Calculations on MoAl (P4/nmm, no. 129) with PET-OMAD-S (machine-learned potential) yield a bulk modulus of 171 GPa.

With r²SCAN, we obtain for Y<sub>2</sub>O<sub>2</sub>Te (I4/mmm, no. 139) a lowest optical phonon at the zone centre (negative if imaginary) of 66.38 cm⁻¹.

Calculations on HgZn<sub>3</sub>SeTe<sub>3</sub> (P3m1, no. 156) with PBEsol+D3(BJ) yield a calculated band gap of 0.00 eV.

Calculations on Sc<sub>2</sub>TiNbO<sub>7</sub> (Cm, no. 8) with GGA-PBEsol yield a volume of 13.3 Å³/atom.

Calculations on In2AlP2As (Cm) with GGA-PBEsol yield a bulk modulus of 69 GPa.

With PET-MAD-S 1.6+D3(BJ) (machine-learned potential), we obtain for B<sub>4</sub>N<sub>3</sub>P (Cm, no. 8) a formation energy of -0.72 eV/atom.

Calculations on Ba<sub>2</sub>ScAsO<sub>6</sub> (Fm-3m, no. 225) with r²SCAN yield a lattice constant a of 8.012 Å, a density of 6.335 g/cm³ and a mean distance to the nearest neighbour of 2.091 Å.

Calculations on HfTaCS (P-6m2) with r²SCAN yield a density of 11.83 g/cm³, a mean distance to the nearest neighbour of 2.333 Å, a lattice constant a of 3.346 Å, a lattice constant c of 11.68 Å and a mean distance from the Ta site to its 3 nearest neighbours of 2.221 Å.

Calculations on ZrScInAl (I4/mmm, no. 139) with HSE yield a volume of 20.6 Å³/atom.

With WC, we obtain for CsSbCl<sub>6</sub> (R-3, no. 148) (+1.2% (0001) biaxial strain) a volume of 31.2 Å³/atom.

With HSE, we obtain for CaFeOS (P2<sub>1</sub>, no. 4) a formation energy of -1.99 eV/atom.

Calculations on Cd8S6SeTe (R3m) (+2% uniaxial strain along [0001]) with Stillinger-Weber (force field) yield a lowest optical phonon at the zone centre (negative if imaginary) of 28.90 cm⁻¹.

With r²SCAN, we obtain for SrZn<sub>2</sub>O<sub>3</sub> (Immm, no. 71) (-4.5% (001) biaxial strain) a volume of 11.8 Å³/atom.

With GGA-PBEsol, we obtain for Li<sub>2</sub>AlIrO<sub>4</sub> (P2/m, no. 10) a calculated smallest direct gap of 1.738 eV.

With GGA-PBEsol, we obtain for TiPd<sub>2</sub>Cu (I4/mmm, no. 139) a formation energy of -0.55 eV/atom.

Calculations on ZnAlInO4 (Imma) with GGA-PBEsol yield a calculated band gap of 2.13 eV.

With LDA, we obtain for LiCuSc<sub>2</sub>Te<sub>4</sub> (I-42m, no. 121) a formation energy of -0.75 eV/atom.

Calculations on Al<sub>7</sub>As<sub>4</sub>Sb<sub>3</sub> (R3m, no. 160) with PET-OMat-S+D3(BJ) (machine-learned potential) yield a formation energy of -0.22 eV/atom.

With r²SCAN+D3(BJ)-ATM, we obtain for cubic BaZrO<sub>3</sub> a static dielectric constant of 51.6. As measured, it has a static permittivity of 43 (perovskite, 298 K).

Calculations on Al3B4N7 (R3m) with GGA-PBEsol yield a transverse speed of sound in a polycrystal of 6.920 km/s and an elastic Debye temperature of 1151 K.

Calculations on ScPt<sub>6</sub>Zn (P4/mmm, no. 123) with PET-OMat-S (machine-learned potential) yield a lowest optical phonon at the zone centre (negative if imaginary) of 74.77 cm⁻¹.

With WC, we obtain for In<sub>5</sub>GaAs<sub>2</sub>Sb<sub>4</sub> (C2, no. 5) (remark: doubtful: it includes the strain energy of another functional's geometry) a formation energy of -0.11 eV/atom.

Calculations on La<sub>4</sub>AlGa<sub>3</sub> (Cm, no. 8) with vdW-DF3-opt1 yield a density of states within about 0.2 eV of the Fermi level of 1.053 states/eV per atom.

With r²SCAN, we obtain for Au<sub>3</sub>AgCu<sub>2</sub> (P4/mmm, no. 123) (in the Pd<sub>3</sub>AgCu<sub>2</sub> lattice) a calculated band gap of 0.00 eV.

With rMS-RPBEl, we obtain for chalcopyrite CuTlTe<sub>2</sub> (-0.5% (001) biaxial strain) a density of states within about 0.2 eV of the Fermi level of 0.106 states/eV per atom.

With GGA-PBEsol, we obtain for Cu2In2S3Te (C2) (+2.4% shear strain between [100] and [010]) an energy relative to the unstrained cell of 1.360 meV/atom and a shear stress of 0.807 GPa.

With r²SCAN, we obtain for La<sub>5</sub>Ag (P4/mmm, no. 123) ((110) in-plane biaxial strain of +3%, no out-of-plane cell relaxation) a lowest optical phonon at the zone centre (negative if imaginary) of 36.42 cm⁻¹.

With GGA-PBEsol, we obtain for ZrNbRu (I4mm, no. 107) a density of states within about 0.2 eV of the Fermi level of 0.432 states/eV per atom, a mean Fermi velocity of 5.669 10⁵ m/s, a shear modulus (Hill average) of 84.26 GPa, a Young's modulus (Hill average) of 220.3 GPa, an elastic constant C11 of 329.5 GPa and an elastic constant C12 of 132.0 GPa.

Calculations on IrAg<sub>5</sub> (Cmmm, no. 65) with PET-OMat-S (machine-learned potential) yield a formation energy of 0.24 eV/atom.

Calculations on YHBrI (P6<sub>3</sub>mc, no. 186) (under an applied pressure of 1 GPa) with HSE06+D3 yield a change in volume of -4.865 %.

With PET-OMat-S (machine-learned potential), we obtain for VFeO<sub>3</sub> (R3c, no. 161) an elastic Debye temperature of 601.4 K.

With HSE, we obtain for IrNi2ZnB (P4/mmm) a lowest optical phonon at the zone centre (negative if imaginary) of 98.47 cm⁻¹.